First-principles data

With r²SCAN+rVV10//rev-vdW-DF2, we obtain for AlH(CH3)2* → AlH(CH3)* + CH3* on Al-terminated Al3Ti(110) (remark: this method puts whole depositions too far uphill) a reaction energy (each species adsorbed separately) of 0.12 eV. Calculations on Co(PF3)2* → Co(PF3)* + PF3* on Si-terminated CoSi2(111) with RPBE//rev-vdW-DF2 (remark: this method puts whole depositions too far uphill) yield a reaction energy (each species adsorbed separately) of -0.87 eV. Calculations on the polar Pca2₁ phase of HfO2 doped with N on 3.12% of anion sites and compensated by vacancies on 1.56% of O sites (epitaxial (111) film, +2% in-plane biaxial strain, Hf32O61N2 supercell, single domain, 1 = long axis, 3 = direction of P with fluorite as reference) with r2SCAN (remark: not checked against measurements) yield an elastic constant C44 of 84 GPa, an elastic constant C55 of 64 GPa and an elastic constant C66 of 107 GPa. Calculations on gaseous IrO2H2 (name: dihydridodioxoiridium) with CCSD(T)//ωB97X-D3(BJ) (remark: not checked against measurements; a ground state's spin is unsure; spin-contaminated) yield an anion vertical detachment energy of 2.29 eV. With transition-state theory on HSE06-D3(BJ)//r²SCAN+rVV10, we obtain for the reaction [C5H7O2]* + HfCp2Me2 → Me* + [C5H7O2]Hf(C5H5)2Me* (HfCp2Me2 = bis(cyclopentadienyl)dimethylhafnium) at a full inhibitor layer of acetylacetone (enol) (bound by Hacac + OH* → C5H7O2* + H2O; 3.3 per nm²), less one molecule per cell, on OH-terminated amorphous HfO2 (6.7 OH nm⁻²) (in-plane cell area 1.19 nm², pressure of the gas 10 Pa) (remark: not checked against measurements; an unconfirmed saddle; one patch of a glass that a learned potential made; with estimated vibrations) a Arrhenius activation energy of the reaction from the adsorbed state (250 °C) of 1.47 eV, a log10 of the rate constant of the reaction from the adsorbed state in s⁻¹ (250 °C) of -2.9 and a log10 of the forward rate per site in s⁻¹, ignoring the reverse reaction (250 °C) of -11.0. With r²SCAN+rVV10, we obtain for a surface Ge atom (bonded to 4 O and 2 F; 1.9 Å below the surface's top heavy atom; one of 6 alike) of fluorinated (110) face of rutile-phase GeO2 carrying 5.6 terminal and 5.6 bridging fluorine atoms per square nanometer a shortest bond length Ge-O of 1.84 Å, a longest bond length Ge-O of 1.86 Å and a bond length Ge-F of 1.92 Å. With transition-state theory on optB88-vdW//r²SCAN+rVV10, we obtain for the reaction N-H* + RuO4 → N-RuO3(OH)* on amorphous Si3N4 with surface densities of 4.3 NH2 and 4.3 NH per nm² (in-plane cell area 1.16 nm², pressure of the gas 10 Pa) (remark: r2SCAN+rVV10 missed its lab check on sticking probabilities; a lower path may exist; a spin crossing wasn't calculated; an electron probably moves on adsorption; its edge-sharing tetrahedra may be unusually reactive; its electronic state is in doubt; one patch of a glass that a learned potential made; the product can fall back, so it assumes a further step that takes 1 s; the slab has a lower form; with estimated vibrations) a log10 of the net rate per site in s⁻¹, ignoring competing reactions (150 °C) of -11.2, a log10 of the net rate per site in s⁻¹, ignoring competing reactions (250 °C) of -11.6, a log10 of the net rate per site in s⁻¹, ignoring competing reactions (350 °C) of -11.8 and a log10 of the net rate per site in s⁻¹, ignoring competing reactions (450 °C) of -12.0. Calculations on the reaction O-H* + HfCp2Me2 → O-Hf(C5H5)2Me* + CH4 (HfCp2Me2 = bis(cyclopentadienyl)dimethylhafnium) on amorphous WO3 with 4.1 OH per nm² (a model of tungsten's native oxide) (1.46 nm² cell, gas at 10 Pa) with transition-state theory on rev-vdW-DF2//r²SCAN+rVV10 (remark: not checked against measurements; one patch of a glass that a learned potential made) yield a Arrhenius activation energy of desorption of the gaseous product (250 °C) of 0.10 eV and a log10 of the rate constant of desorption of the gaseous product in s⁻¹ (250 °C) of 11.7. Calculations on wurtzite Al0.75Sc0.25N co-doped with Zn (2.08% of cation sites) and Hf (2.08% of cation sites) (cell and ions relaxed to zero stress, one Al34Sc12HfZnN48 SQS cell, single ferroelectric domain) with r²SCAN+rVV10 yield a clamped-ion piezoelectric constant e33 of -0.52 C/m², an internal-strain part of the piezoelectric constant e33 of 2.75 C/m² and a clamped-ion elastic constant C33 of 385 GPa. Calculations on zinc blende AlN with Zn on 2.08% of the cation sites and O on 2.08% of the anion sites (stress-free, one quasi-random Al47ZnN47O cell) with HSE06 on r²SCAN+rVV10 geometries (remark: not checked against measurements) yield a highest filled level relative to the wurtzite phase's (aligned at the anions) of -0.01 eV and a lowest empty level relative to the wurtzite phase's (aligned at the anions) of -1.14 eV. Calculations on the aqueous cleavage of the Si-O bond of SiF3-OSi(OH)3 (a cluster model of SiO2) by water (3 further explicit waters, in pure water, associative path) with ωB97M-V/C-PCM//B3LYP-D4 (remark: this method missed its lab check; the change with temperature is unreliable) yield a log10 of the Eyring rate per bond in s⁻¹ (80 °C, in pure water) of 5.6 and a log10 of the Eyring rate per bond in s⁻¹ (160 °C, in pure water) of 5.1. With r²SCAN ΔSCF on r²SCAN+rVV10 geometries, we obtain for a C atom (bonded to H, N and C, and to Si of the surface; one of 2 alike) of intact adsorbed pyrrole on p(2×2) asymmetric-dimer reconstruction of clean Si(100) (areal coverage of 0.85 per square nanometer) (remark: not checked against measurements) a core-level C 1s binding-energy shift (relative to C bonded to H, N and C in gaseous pyrrole) of -0.93 eV, an initial-state part of the C 1s shift (relative to C bonded to H, N and C in gaseous pyrrole) of 1.48 eV and a final-state (screening) part of the C 1s shift (relative to C bonded to H, N and C in gaseous pyrrole) of -2.41 eV.